Simulation summary

Ga substituting for Fe (site 3 of 3) in Ba3TiFe2O9 (P-3m1) (1 in 4) was studied in DFT (PBEsol), where its a-axis lattice constant equals 5.646 Å, its length of lattice vector c equals 13.78 Å, its mean distance between the dopant and its 6 nearest neighbours equals 2.019 Å and its relative change in volume per atom equals 2.914 %.
FeCo₃Pd₃(1 0 0) (Imm2, orthorhombic) (4.0 Å thick film) was studied in r2SCAN meta-GGA, where its calculated VBM–CBM gap equals 0.00 eV.
MoIr₂(0 0 1) (I4₁/amd, tetragonal) (11.5 Å thick film) was studied in r2SCAN meta-GGA, where its electron work function equals 5.07 eV.
Within r2SCAN+SOC, TaVGe (Imma, orthorhombic) is found to have an electronic density of states near the Fermi level (within about 0.4 eV) of 0.668 states/eV per atom.
When Cd0.4Zn0.6O (alloy, wurtzite, P63mc) is measured, the optical gap is 2.95 eV (direct, electrodeposited polycrystalline film, optical transmission). Within DD-RSH-CAM, Ag substituting for Cd in Cd2Zn3O5 (Imm2) (1 in 6) is found to have a calculated largest spacing between adjacent energy levels near the Fermi level of 1.918 eV, a calculated electronic gap between occupied and empty levels of 1.918 eV, a net spin magnetisation per cell of 1 μB and a largest on-site spin moment of 0.412 μB.
Within r2SCAN meta-GGA, CaRuB (P4/nmm, tetragonal) (remark: doubtful) is found to have a single-crystal elastic constant C11 of 145.2 GPa, a single-crystal elastic constant C12 of 41.77 GPa and a Hill-averaged Poisson ratio of 0.218.
Within HSE06 hybrid DFT, Ti3V2CN4 (I4mm) is found to have an electronic density of states near the Fermi level (within about 0.4 eV) of 0.365 states/eV per atom.
Sb substituting for S (next to 3 Re) in TaRe3S4Te4 (R3m) (1 in 16) was studied in DFT-LDA, where its electronic density of states near the Fermi level (within about 0.4 eV) equals 0.448 states/eV per atom.
Ga₂Sn₂Bi(1 0 0) (P4/mbm, tetragonal) (8.5 Å thick film) was studied in r2SCAN meta-GGA, where its average nearest-neighbor distance equals 2.897 Å, its geometric slab thickness excluding atomic radii equals 7.231 Å and its shortest interatomic distance equals 2.828 Å.
Ni₂SeTe₂(0 0 1) (P1̄, triclinic) (14.9 Å thick film) was studied in r2SCAN+rVV10 (remark: doubtful: it includes the strain energy of another functional's geometry), where its surface energy γ equals 0.39 J/m2.
Within DFT (PBEsol), PuOsB₄(0 1 0) (Cmmm, orthorhombic) (9.4 Å thick film) (remark: not the ground state) is found to have an average nearest-neighbor distance of 1.989 Å, a geometric slab thickness excluding atomic radii of 8.398 Å and a shortest interatomic distance of 1.751 Å.
Within DFT (PBEsol), Fe substituting for Al in Nb2AlC MAX phase (P63/mmc) (25% Fe) is found to have an electronic density of states near the Fermi level (within about 0.4 eV) of 0.430 states/eV per atom, a spin polarisation near the Fermi level of -2.13 %, a net spin magnetisation per cell of 1.051 μB and a largest on-site spin moment of 1.302 μB.
Within r2SCAN meta-GGA, ordered Sr₀.₅Ca₁.₅Zn(1 1 0) (P4mm, tetragonal) (5.3 Å thick film) is found to have a surface energy γ of 0.56 J/m2.
Within HSE06 hybrid DFT, Au₅Zn₄Al(1 1 0) (P4/mmm, tetragonal) (8.9 Å thick film) is found to have an electron work function of 4.73 eV.
Rh₃NiPt₃ (Cmcm, orthorhombic) was studied in PET-OMat-S (machine-learned potential), where its polycrystalline shear wave velocity equals 2.498 km/s and its Debye temperature from elastic wave velocities equals 342.8 K.
InAl₆Sb₇ (R3m, rhombohedral) was studied in DFT (PBEsol), where its GH equals 27.66 GPa, its modulus of elasticity (Hill average) equals 70.49 GPa, its single-crystal elastic constant C11 equals 93.85 GPa and its single-crystal elastic constant C12 equals 33.78 GPa.